Relaxed structures from a DFT study of these cases:
- an O vacancy with added NH near the interface of orthorhombic Hf0.5Zr0.5O2(100) on amorphous Al2O3
- an O vacancy near the interface of orthorhombic Hf0.5Zr0.5O2(100) on amorphous Al2O3

They can include metastable forms and reference structures, such as a clean host or a free molecule. Learned potentials proposed many of the starting structures, and made any amorphous part.

A periodic cell (Al54HHf25NO180Zr25, charge +3, net moment 1 μB), relaxed in r2SCAN:
286
Lattice="11.3069 0 0 0.0483 11.343 0 0 0 24.4208" pbc="T T T"
O 1.408 3.386 0.143
O 3.641 8.152 0.117
O 7.476 8.794 0.149
O 4.481 10.745 0.125
O 6.181 1.467 0.196
O 4.78 4.479 0.204
O 8.645 6.106 0.157
O 11.102 6.454 0.416
O 10.085 10.126 0.372
O 8.955 2.059 0.465
O 1.79 10.96 0.552
Zr 1.889 1.622 1.131
Zr 8.804 4.208 1.092
Zr 4.155 6.381 1.069
Zr 6.404 10.961 1.057
Zr 11.077 8.46 1.296
Hf 5.463 2.964 1.424
Hf 1.089 5.001 1.438
Hf 7.531 7.236 1.514
Hf 3.24 9.703 1.47
Hf 9.913 0.581 1.583
O 3.758 1.799 1.813
O 10.601 3.994 1.999
O 8.198 10.933 2.01
O 1.543 8.568 2.069
O 5.911 6.218 2.239
O 7.254 3.385 2.426
O 9.431 7.888 2.388
O 0.414 1.101 2.527
O 2.795 5.601 2.526
O 5.069 10.15 2.501
O 6.033 1.147 2.742
O 3.838 7.962 2.739
O 1.594 3.384 2.769
O 8.339 5.64 2.754
O 10.611 10.186 2.83
O 0.337 6.365 3.031
O 7.094 8.541 3.108
O 2.637 10.896 3.135
O 9.372 1.755 3.199
O 4.858 3.917 3.184
Zr 8.8 9.644 3.744
Zr 4.318 0.607 3.77
Zr 11.118 2.871 3.79
Zr 6.559 5.101 3.84
Zr 2.093 7.395 3.799
Hf 7.534 1.797 4.064
Hf 3.061 4.061 4.116
Hf 9.852 6.335 4.062
Hf 5.308 8.611 4.112
Hf 0.814 10.876 4.13
O 3.146 2.006 4.624
O 9.973 4.318 4.63
O 0.928 8.832 4.646
O 7.71 11.097 4.641
O 5.424 6.579 4.696
O 0.118 1.263 5.139
O 6.92 3.495 5.133
O 2.386 5.796 5.123
O 9.196 8.064 5.081
O 4.666 10.355 5.142
O 5.779 1.272 5.383
O 1.281 3.536 5.397
O 8.067 5.808 5.368
O 3.535 8.099 5.387
O 10.339 10.35 5.42
O 8.818 1.999 5.815
O 4.327 4.271 5.822
O 11.113 6.545 5.78
O 6.61 8.827 5.806
O 2.069 11.066 5.842
Zr 1.913 1.781 6.425
Zr 8.712 4.058 6.406
Zr 4.203 6.343 6.418
Zr 10.98 8.605 6.407
Zr 6.483 10.88 6.413
Hf 9.949 0.598 6.735
Hf 5.459 2.852 6.738
Hf 0.938 5.13 6.722
Hf 7.741 7.394 6.717
Hf 3.24 9.676 6.76
O 6.056 6.247 7.246
O 3.756 1.696 7.296
O 10.55 3.978 7.282
O 1.51 8.565 7.295
O 8.293 10.8 7.316
O 7.219 3.401 7.743
O 2.704 5.645 7.715
O 0.425 1.09 7.752
O 9.494 7.933 7.766
O 5.029 10.181 7.821
O 6.118 1.137 8.039
O 1.576 3.379 8.045
O 8.419 5.657 8.002
O 3.881 7.944 8.011
O 10.614 10.185 8.048
O 0.341 6.283 8.45
O 9.361 1.777 8.47
O 4.863 3.968 8.478
O 7.137 8.494 8.474
O 2.659 10.778 8.515
Zr 11.06 2.882 9.05
Zr 6.581 5.159 9.017
Zr 2.096 7.373 9.008
Zr 4.364 0.569 9.061
Zr 8.802 9.703 9.102
Hf 0.791 10.812 9.304
Hf 7.558 1.876 9.401
Hf 3.066 3.991 9.36
Hf 9.849 6.395 9.351
Hf 5.354 8.575 9.42
O 5.321 6.531 9.825
O 3.143 1.949 9.922
O 0.89 8.788 9.925
O 10.031 4.394 9.993
O 7.717 11.197 9.976
O 2.4 5.717 10.245
O 0.116 1.193 10.315
O 6.988 3.609 10.345
O 9.274 8.115 10.449
O 4.715 10.327 10.533
O 8.015 5.933 10.578
O 5.708 1.352 10.721
O 1.266 3.472 10.713
O 3.475 8.063 10.678
O 10.322 10.421 10.68
O 6.79 8.912 11.041
O 8.854 2.081 11.137
O 4.312 4.214 11.218
O 11.081 6.632 11.221
O 2.03 10.901 11.209
Zr 1.841 1.556 11.523
Zr 4.047 6.255 11.622
Zr 11.047 8.72 11.639
Zr 8.573 4.207 11.688
Zr 6.516 10.887 11.721
Hf 0.775 5.049 11.89
Hf 7.838 7.422 11.989
Hf 9.982 0.727 12.054
Hf 3.375 9.56 12.116
Hf 5.295 2.734 12.247
O 5.864 6.861 12.322
O 10.421 4.149 12.642
O 2.313 5.948 12.736
O 8.469 10.774 12.667
O 3.381 1.912 12.754
O 1.432 8.599 12.839
O 0.338 1.646 12.929
O 7.044 3.432 12.971
O 8.3 5.738 13.144
O 6.131 0.928 13.234
O 5.208 9.793 13.186
O 9.554 8.193 13.254
O 10.956 10.392 13.323
O 3.742 7.73 13.446
O 9.357 2.063 13.897
Al 10.915 3.011 13.944
O 1.331 3.871 13.877
Al 5.475 7.63 13.912
O 2.876 10.475 13.898
Al 9.329 9.931 14.034
Al 2.838 2.876 14.148
O 4.377 3.733 14.085
Al 2.066 7.164 14.077
N 7.386 7.886 14.245
Al 1.222 9.93 14.264
Al 7.869 2.856 14.403
O 0.321 6.403 14.475
Al 6.543 0.35 14.842
O 5.794 5.993 14.751
Al 7.637 5.95 14.826
Al 10.208 7.394 14.837
H 7.59 8.71 14.798
Al 4.294 9.989 14.943
Al 4.412 5.058 15.2
O 8.023 10.6 15.206
O 1.625 8.433 15.332
Al 0.964 4.965 15.415
O 2.742 5.769 15.359
O 7 1.871 15.534
O 7.98 4.264 15.476
O 5.365 8.529 15.459
O 10.198 9.085 15.518
O 2.369 2.192 15.596
O 10.775 3.921 15.571
O 0.855 11.009 15.698
O 5.207 11.284 15.796
O 9.084 6.526 15.866
Al 1.724 0.958 16.529
O 3.345 9.913 16.483
Al 9.343 4.132 16.631
Al 11.154 10.003 16.716
O 4.468 4.817 16.952
Al 6.186 8.169 16.999
Al 2.307 8.639 16.97
Al 8.343 10.33 16.951
Al 7.367 2.013 17.224
O 9.104 2.422 17.237
O 1.184 5.218 17.247
O 6.718 6.472 17.306
O 7.924 8.666 17.313
Al 2.951 5.627 17.491
Al 4.418 10.99 17.469
O 9.916 10.966 17.493
O 7.395 0.303 17.743
Al 8.626 6.915 17.726
O 2.85 0.604 17.847
O 0.554 1.454 17.769
Al 6.005 4.891 17.83
O 3.148 7.352 17.778
O 0.841 9.173 17.897
O 5.386 9.401 17.931
Al 10.181 1.322 18.119
O 6.485 3.202 18.078
O 8.951 5.095 18.067
O 10.392 7.149 18.321
Al 0.272 5.841 18.64
O 5.127 0.3 18.974
Al 1.725 1.078 19.188
O 3.144 5.339 19.308
Al 0.114 8.329 19.363
Al 6.953 0.073 19.457
O 5.905 5.028 19.574
O 1.268 6.974 19.555
Al 5.015 9.226 19.616
O 10.174 2.085 19.747
O 7.99 6.895 19.71
O 1.711 2.831 19.76
O 10.874 4.708 19.795
Al 3.105 7.23 19.772
O 3.242 9.199 19.848
O 5.007 7.494 19.9
Al 9.064 5.131 19.96
O 0.596 11.203 20.011
O 8.737 0.127 20.134
Al 6.307 3.373 20.137
O 9.886 8.934 20.149
Al 3.074 3.883 20.244
O 6.81 1.622 20.336
O 4.478 2.84 20.252
Al 6.338 6.49 20.345
Al 4.535 1.078 20.437
Al 0.097 3.155 20.382
O 8.128 3.703 20.38
O 6.425 10.009 20.358
O 2.849 0.541 20.518
Al 8.591 1.942 20.653
Al 10.286 10.633 20.656
Al 2.097 10.249 20.764
O 0.876 8.931 21.016
Al 8.911 7.76 21.13
O 9.347 6.033 21.533
O 3.078 7.161 21.842
O 5.069 0.319 21.988
O 5.954 3.674 22.006
O 2.561 4.296 21.95
O 0.275 2.733 22.095
O 6.517 6.307 22.081
O 7.771 8.813 22.078
Al 6.396 10.327 22.105
O 8.845 1.986 22.392
Al 0.265 8.141 22.442
O 2.804 10.104 22.449
O 10.368 10.582 22.418
O 0.476 6.361 22.531
O 5.332 8.94 22.587
Al 2.165 5.895 22.666
Al 3.63 8.56 22.809
Al 1.848 2.96 22.9
O 9.855 8.007 22.899
Al 3.704 0.136 23.11
Al 6.611 7.821 23.126
Al 10.022 5.973 23.242
O 2.77 1.58 23.411
Al 10.282 2.473 23.37
Al 6.096 4.974 23.358
Al 8.893 9.653 23.387
O 7.531 11.046 23.37
Al 7.597 1.949 23.665
O 10.048 4.201 23.749
Al 0.298 10.703 23.812
O 0.802 8.925 23.886
O 7.217 3.759 24.112
O 11.19 1.124 24.261
O 5.985 6.674 24.337
O 2.397 5.816 24.411

A periodic cell (Al54HHf25NO180Zr25, charge +3, net moment 1 μB), relaxed in r2SCAN:
286
Lattice="11.3069 0 0 0.0483 11.343 0 0 0 24.4208" pbc="T T T"
O 1.41 3.391 0.147
O 3.637 8.153 0.113
O 4.479 10.744 0.124
O 6.184 1.47 0.195
O 4.776 4.482 0.209
O 8.65 6.111 0.16
O 7.464 8.801 0.151
O 11.094 6.456 0.42
O 10.08 10.127 0.366
O 8.955 2.061 0.46
O 1.789 10.96 0.545
Zr 1.891 1.624 1.13
Zr 8.809 4.21 1.097
Zr 4.155 6.384 1.072
Zr 6.407 10.962 1.055
Zr 11.078 8.466 1.292
Hf 5.465 2.965 1.427
Hf 1.089 5.003 1.443
Hf 7.532 7.238 1.516
Hf 3.242 9.703 1.471
Hf 9.913 0.584 1.579
O 3.76 1.8 1.812
O 10.605 3.994 2.002
O 8.2 10.936 2.006
O 1.546 8.563 2.063
O 5.915 6.218 2.241
O 7.259 3.386 2.426
O 9.436 7.889 2.385
O 0.416 1.102 2.522
O 2.801 5.599 2.526
O 5.074 10.149 2.498
O 6.036 1.149 2.741
O 3.843 7.962 2.738
O 1.598 3.385 2.772
O 8.344 5.642 2.755
O 10.617 10.188 2.823
O 0.346 6.36 3.035
O 7.101 8.543 3.107
O 2.641 10.897 3.131
O 9.377 1.755 3.197
O 4.865 3.916 3.186
Zr 8.808 9.643 3.744
Zr 4.325 0.604 3.771
Zr 11.125 2.869 3.793
Zr 6.567 5.1 3.842
Zr 2.099 7.393 3.8
Hf 7.54 1.797 4.065
Hf 3.07 4.059 4.119
Hf 9.861 6.333 4.063
Hf 5.316 8.61 4.113
Hf 0.82 10.876 4.128
O 3.155 2.003 4.623
O 9.983 4.316 4.632
O 0.937 8.833 4.639
O 7.716 11.097 4.636
O 5.436 6.579 4.699
O 0.128 1.262 5.138
O 6.93 3.495 5.137
O 2.398 5.794 5.124
O 9.207 8.063 5.076
O 4.675 10.354 5.14
O 5.788 1.272 5.384
O 1.293 3.53 5.401
O 8.078 5.805 5.367
O 3.545 8.097 5.387
O 10.349 10.348 5.412
O 8.828 1.998 5.815
O 4.339 4.267 5.824
O 11.126 6.542 5.777
O 6.62 8.827 5.801
O 2.079 11.063 5.839
Zr 1.928 1.778 6.428
Zr 8.727 4.057 6.409
Zr 4.214 6.341 6.421
Zr 10.995 8.604 6.405
Zr 6.492 10.879 6.413
Hf 9.963 0.596 6.731
Hf 5.474 2.851 6.743
Hf 0.953 5.126 6.723
Hf 7.752 7.393 6.715
Hf 3.248 9.673 6.761
O 3.769 1.698 7.298
O 10.565 3.974 7.287
O 6.067 6.242 7.251
O 1.526 8.558 7.288
O 8.307 10.799 7.305
O 2.722 5.637 7.717
O 0.439 1.09 7.751
O 7.237 3.397 7.751
O 9.51 7.927 7.752
O 5.04 10.18 7.82
O 6.13 1.139 8.04
O 8.433 5.652 7.996
O 3.895 7.939 8.015
O 10.632 10.184 8.037
O 1.593 3.375 8.055
O 0.365 6.277 8.44
O 9.38 1.765 8.474
O 4.88 3.968 8.485
O 7.15 8.495 8.46
O 2.672 10.785 8.512
Zr 6.597 5.156 9.018
Zr 2.114 7.369 9.017
Zr 4.376 0.569 9.062
Zr 11.084 2.865 9.056
Zr 8.815 9.707 9.089
Hf 9.877 6.382 9.338
Hf 0.803 10.812 9.306
Hf 7.579 1.868 9.406
Hf 3.084 3.996 9.37
Hf 5.37 8.58 9.42
O 5.359 6.539 9.843
O 3.17 1.954 9.936
O 0.919 8.792 9.913
O 10.045 4.372 9.997
O 7.711 11.193 9.954
O 0.151 1.193 10.326
O 2.436 5.72 10.253
O 7.001 3.602 10.363
O 9.297 8.107 10.41
O 4.721 10.329 10.535
O 8.047 5.914 10.566
O 5.727 1.357 10.726
O 1.289 3.473 10.731
O 3.501 8.061 10.683
O 10.33 10.419 10.658
O 6.812 8.921 11.017
O 8.873 2.063 11.152
O 4.35 4.231 11.226
O 11.113 6.607 11.18
O 2.048 10.902 11.217
Zr 1.872 1.556 11.544
Zr 4.082 6.272 11.647
Zr 11.057 8.721 11.637
Zr 8.605 4.182 11.676
Zr 6.525 10.893 11.715
Hf 0.787 5.045 11.904
Hf 7.88 7.426 11.932
Hf 10.004 0.683 12.093
Hf 3.374 9.552 12.123
Hf 5.327 2.748 12.238
O 5.91 6.905 12.344
O 8.447 10.777 12.614
O 10.429 4.128 12.675
O 2.323 5.954 12.738
O 3.42 1.956 12.768
O 1.454 8.589 12.822
O 0.376 1.615 12.951
O 7.086 3.428 13
O 8.282 5.763 13.131
O 9.656 8.056 13.14
O 6.135 0.936 13.241
O 5.209 9.777 13.203
O 10.886 10.323 13.296
O 3.783 7.711 13.447
O 9.402 1.988 13.906
O 1.355 3.87 13.897
Al 5.567 7.79 13.888
O 2.853 10.462 13.903
Al 10.951 2.972 13.961
N 7.476 8.467 14.017
Al 9.079 9.778 13.995
O 4.406 3.812 14.1
Al 2.087 7.167 14.08
Al 2.885 2.904 14.181
Al 1.172 9.928 14.236
Al 7.897 2.73 14.387
O 0.312 6.37 14.493
Al 7.661 5.692 14.775
O 5.918 6.088 14.776
Al 10.184 7.355 14.77
Al 6.475 0.353 14.865
H 7.686 8.213 14.986
Al 4.232 9.985 14.994
Al 4.466 5.166 15.184
O 7.988 10.704 15.222
O 1.603 8.435 15.315
Al 0.972 4.95 15.417
O 2.762 5.811 15.361
O 6.935 1.881 15.549
O 8.085 4.132 15.47
O 5.305 8.542 15.489
O 10.122 9.032 15.463
O 2.357 2.147 15.577
O 10.805 3.866 15.604
O 8.882 6.624 15.728
O 0.795 10.997 15.673
O 5.136 11.302 15.813
Al 1.675 0.935 16.526
O 3.271 9.951 16.518
Al 9.388 3.981 16.69
Al 11.075 9.966 16.652
O 4.47 4.86 16.932
Al 8.274 10.335 16.933
Al 6.103 8.169 17.03
Al 2.256 8.651 16.964
Al 7.318 1.998 17.237
O 1.183 5.229 17.233
O 9.07 2.33 17.307
O 7.854 8.661 17.273
O 6.661 6.482 17.394
Al 2.944 5.656 17.471
O 9.861 10.9 17.49
Al 4.367 11.012 17.495
O 7.319 0.289 17.744
Al 8.562 6.91 17.68
O 0.491 1.418 17.771
O 3.128 7.38 17.774
O 2.816 0.647 17.861
Al 5.96 4.895 17.875
O 0.781 9.178 17.862
O 5.336 9.428 17.949
O 8.959 5.09 18.001
O 6.46 3.211 18.089
Al 10.134 1.211 18.218
O 10.346 7.161 18.255
Al 0.24 5.864 18.6
O 5.085 0.306 19.011
Al 1.678 1.101 19.183
O 3.128 5.361 19.294
Al 0.066 8.343 19.327
Al 6.925 0.09 19.461
O 1.229 6.998 19.52
O 5.855 5.018 19.617
Al 4.995 9.251 19.637
O 1.697 2.863 19.742
O 7.983 6.863 19.711
O 10.189 2.127 19.776
O 10.853 4.744 19.772
Al 3.077 7.252 19.76
Al 9.045 5.155 19.944
O 4.992 7.513 19.9
O 3.218 9.215 19.859
O 8.777 0.169 20.035
O 0.554 11.206 19.994
O 9.845 8.925 20.14
Al 6.293 3.369 20.165
Al 3.067 3.904 20.233
O 4.461 2.843 20.27
Al 6.314 6.495 20.345
O 6.824 1.627 20.35
Al 0.098 3.206 20.387
O 8.114 3.725 20.361
O 6.431 10.02 20.365
O 2.788 0.562 20.533
Al 4.471 1.084 20.456
Al 8.6 1.975 20.644
Al 10.268 10.617 20.653
Al 2.061 10.259 20.762
O 0.835 8.945 21
Al 8.896 7.747 21.14
O 9.334 6.025 21.54
O 3.048 7.176 21.832
O 2.561 4.309 21.946
O 5.035 0.317 21.986
O 5.948 3.655 22.033
O 0.279 2.764 22.097
O 6.491 6.309 22.081
O 7.755 8.802 22.079
Al 6.37 10.335 22.111
O 8.841 1.994 22.386
Al 0.255 8.134 22.429
O 2.776 10.109 22.448
O 10.337 10.587 22.413
O 0.466 6.358 22.52
O 5.311 8.942 22.58
Al 2.154 5.902 22.665
Al 3.607 8.566 22.806
Al 1.851 2.973 22.903
O 9.846 8.008 22.892
Al 3.68 0.133 23.122
Al 6.592 7.824 23.125
Al 10.021 5.971 23.241
O 2.767 1.59 23.414
Al 10.283 2.477 23.364
Al 6.088 4.977 23.363
Al 8.879 9.651 23.385
O 7.518 11.044 23.36
Al 7.594 1.965 23.662
O 10.046 4.202 23.753
Al 0.288 10.703 23.802
O 0.792 8.925 23.872
O 7.217 3.769 24.114
O 11.189 1.124 24.249
O 5.986 6.676 24.342
O 2.39 5.823 24.41

A periodic cell (Al54HHf25NO180Zr25, charge +3, net moment 1 μB), relaxed in r2SCAN:
286
Lattice="11.3069 0 0 0.0483 11.343 0 0 0 24.4208" pbc="T T T"
O 7.14 4.021 0.013
O 2.336 5.881 0.009
O 6.207 1.628 0.075
O 3.647 8.165 0.134
O 7.581 8.66 0.11
O 4.493 10.772 0.101
O 1.401 3.406 0.165
O 4.678 4.509 0.199
O 8.778 6.147 0.211
O 10.085 10.1 0.365
O 8.988 2.17 0.498
O 11.034 6.45 0.458
O 1.811 10.972 0.523
Zr 6.426 11.129 0.949
Zr 1.908 1.636 1.136
Zr 4.157 6.386 1.084
Zr 8.873 4.198 1.174
Zr 11.079 8.442 1.297
Hf 9.875 0.622 1.541
Hf 5.521 3.047 1.452
Hf 1.086 5.028 1.47
Hf 7.537 7.235 1.547
Hf 3.265 9.733 1.477
O 3.786 1.829 1.793
O 8.178 10.938 1.967
O 10.656 4.029 2.073
O 1.553 8.596 2.067
O 5.909 6.187 2.248
O 9.442 7.906 2.428
O 0.407 1.124 2.5
O 7.3 3.402 2.541
O 2.809 5.623 2.539
O 5.097 10.21 2.479
O 6.061 1.218 2.682
O 3.856 7.997 2.743
O 1.626 3.391 2.781
O 8.354 5.662 2.786
O 10.606 10.212 2.82
O 0.364 6.394 3.065
O 7.096 8.534 3.11
O 2.644 10.94 3.118
O 9.387 1.753 3.212
O 4.873 3.934 3.212
Zr 4.351 0.639 3.726
Zr 8.808 9.664 3.723
Zr 11.141 2.874 3.803
Zr 2.107 7.42 3.799
Zr 6.579 5.122 3.877
Hf 7.549 1.834 4.071
Hf 3.074 4.072 4.126
Hf 9.873 6.357 4.078
Hf 5.316 8.653 4.101
Hf 0.811 10.89 4.102
O 3.16 2.011 4.625
O 0.93 8.851 4.64
O 7.696 11.109 4.617
O 9.989 4.326 4.655
O 5.439 6.613 4.707
O 0.134 1.264 5.138
O 2.398 5.812 5.129
O 9.198 8.085 5.087
O 4.669 10.387 5.131
O 6.926 3.52 5.182
O 5.787 1.298 5.358
O 1.295 3.538 5.405
O 8.085 5.823 5.384
O 3.541 8.121 5.382
O 10.337 10.367 5.404
O 8.829 2.011 5.824
O 4.337 4.284 5.838
O 11.122 6.559 5.797
O 6.609 8.847 5.81
O 2.066 11.066 5.837
Zr 1.933 1.776 6.415
Zr 8.729 4.072 6.417
Zr 4.21 6.361 6.411
Zr 10.986 8.624 6.395
Zr 6.486 10.899 6.391
Hf 9.961 0.604 6.724
Hf 5.477 2.861 6.739
Hf 0.952 5.134 6.719
Hf 7.742 7.412 6.712
Hf 3.243 9.689 6.748
O 3.772 1.695 7.295
O 10.564 3.982 7.304
O 6.062 6.247 7.256
O 1.52 8.569 7.29
O 8.3 10.805 7.3
O 0.435 1.096 7.75
O 2.716 5.646 7.713
O 7.237 3.399 7.769
O 9.502 7.935 7.754
O 5.034 10.189 7.816
O 6.131 1.142 8.028
O 1.594 3.375 8.046
O 8.425 5.655 8.002
O 3.892 7.944 8.004
O 10.625 10.19 8.028
O 0.358 6.275 8.447
O 9.374 1.762 8.483
O 4.875 3.965 8.489
O 7.14 8.5 8.473
O 2.664 10.785 8.514
Zr 4.372 0.573 9.048
Zr 11.085 2.859 9.047
Zr 6.583 5.152 9.01
Zr 2.103 7.376 9
Zr 8.811 9.712 9.071
Hf 9.87 6.382 9.326
Hf 0.797 10.804 9.298
Hf 7.57 1.865 9.402
Hf 3.073 3.993 9.358
Hf 5.352 8.583 9.406
O 5.351 6.543 9.847
O 3.155 1.947 9.926
O 0.884 8.783 9.912
O 10.052 4.369 10.016
O 7.694 11.183 9.96
O 2.417 5.716 10.236
O 0.132 1.178 10.323
O 6.983 3.592 10.372
O 9.264 8.101 10.398
O 4.704 10.326 10.54
O 8.036 5.891 10.558
O 5.713 1.351 10.713
O 1.275 3.458 10.715
O 3.474 8.063 10.656
O 10.298 10.415 10.657
O 6.774 8.907 11.045
O 8.855 2.051 11.165
O 4.329 4.226 11.226
O 11.069 6.607 11.19
O 2.025 10.886 11.21
Zr 1.857 1.542 11.526
Zr 4.049 6.268 11.625
Zr 11.018 8.716 11.629
Zr 8.595 4.163 11.674
Zr 6.508 10.888 11.704
Hf 0.745 5.028 11.871
Hf 7.846 7.386 11.897
Hf 9.991 0.668 12.1
Hf 3.355 9.541 12.105
Hf 5.319 2.744 12.222
O 5.893 6.865 12.356
O 8.412 10.763 12.649
O 3.41 1.937 12.742
O 10.409 4.12 12.69
O 2.27 5.937 12.709
O 1.417 8.581 12.812
O 0.364 1.605 12.941
O 7.078 3.417 12.999
O 8.264 5.765 13.14
O 9.571 8.071 13.135
O 6.109 0.925 13.232
O 5.191 9.765 13.229
O 10.862 10.315 13.293
O 3.748 7.688 13.365
O 9.404 1.978 13.918
O 1.342 3.848 13.897
Al 5.513 7.768 13.885
O 2.826 10.457 13.885
Al 10.95 2.962 13.967
Al 2.063 7.152 14.04
N 7.387 8.515 14.027
Al 9.053 9.76 14.024
O 4.402 3.765 14.093
Al 2.871 2.873 14.157
Al 1.148 9.913 14.219
Al 7.902 2.733 14.381
O 0.264 6.376 14.508
Al 6.473 0.34 14.849
Al 7.611 5.703 14.773
O 5.866 6.07 14.801
Al 10.112 7.338 14.753
Al 4.201 10 14.974
Al 4.433 5.107 15.182
O 2.745 5.78 15.3
O 1.632 8.417 15.289
O 7.987 10.697 15.266
O 8.09 4.146 15.447
Al 0.977 4.956 15.397
O 10.138 9.016 15.444
O 6.963 1.853 15.533
O 2.373 2.095 15.548
O 5.113 8.469 15.472
O 10.808 3.878 15.619
O 8.77 6.689 15.74
O 0.789 10.982 15.667
O 5.144 11.279 15.81
H 7.949 8.381 16.352
Al 1.707 0.9 16.522
O 3.242 9.988 16.524
Al 11.063 9.961 16.641
Al 9.372 3.991 16.679
O 4.434 4.823 16.942
Al 2.264 8.642 16.921
Al 8.275 10.429 16.978
Al 5.247 7.837 17.121
Al 7.323 2.014 17.223
O 1.221 5.25 17.227
O 9.082 2.338 17.294
O 8.074 8.676 17.275
Al 2.959 5.641 17.511
O 6.484 6.531 17.481
O 3.435 7.384 17.5
O 9.881 10.935 17.5
Al 4.383 11.007 17.491
O 7.299 0.321 17.792
O 0.53 1.424 17.761
Al 8.51 6.88 17.801
O 0.788 9.147 17.819
O 2.853 0.671 17.869
Al 5.917 4.849 17.936
O 5.345 9.39 17.916
O 6.436 3.214 17.989
O 8.912 5.089 17.993
Al 10.175 1.253 18.193
O 10.354 7.118 18.314
Al 0.279 5.861 18.602
O 5.066 0.197 19.068
Al 1.695 1.104 19.185
O 3.17 5.394 19.328
O 1.366 7.049 19.35
Al 0.094 8.344 19.312
Al 6.931 0.099 19.516
Al 5.015 9.316 19.624
O 5.865 4.974 19.697
O 7.985 6.864 19.687
O 10.207 2.1 19.78
O 1.702 2.868 19.755
O 10.878 4.733 19.751
O 3.227 9.191 19.847
Al 9.061 5.12 19.944
O 4.996 7.533 19.867
Al 3.116 7.259 19.961
O 0.561 11.171 19.975
O 8.756 0.167 20.078
O 9.864 8.927 20.113
O 4.46 2.836 20.301
O 8.135 3.692 20.307
Al 3.079 3.899 20.261
Al 6.316 6.503 20.337
O 6.795 1.631 20.379
Al 0.099 3.195 20.409
Al 6.281 3.386 20.438
O 6.475 9.993 20.376
O 2.782 0.55 20.534
Al 4.467 1.084 20.466
Al 8.599 1.968 20.647
Al 10.26 10.617 20.652
Al 2.061 10.244 20.755
O 0.873 8.882 20.969
Al 8.934 7.734 21.136
O 9.315 5.997 21.526
O 3.066 7.159 21.859
O 5.021 0.285 21.977
O 2.538 4.304 21.959
O 7.758 8.723 22.044
O 0.224 2.76 22.117
O 6.424 6.288 22.073
Al 6.352 10.296 22.124
O 6.212 3.544 22.257
O 8.729 2.064 22.412
O 0.479 6.348 22.421
Al 0.28 8.121 22.424
O 2.781 10.092 22.433
O 10.347 10.562 22.402
O 5.313 8.899 22.578
Al 2.128 5.887 22.691
O 9.874 7.985 22.846
Al 3.616 8.572 22.844
Al 1.799 2.971 22.918
Al 3.654 0.14 23.112
Al 6.615 7.792 23.126
Al 10.084 5.964 23.215
O 2.737 1.594 23.394
Al 7.269 2.53 23.359
Al 10.187 2.46 23.411
Al 6.039 4.997 23.379
Al 8.86 9.581 23.405
O 7.451 10.87 23.413
O 10.024 4.211 23.752
Al 0.277 10.689 23.81
O 0.808 8.914 23.866
O 11.158 1.104 24.232
O 5.997 6.673 24.358
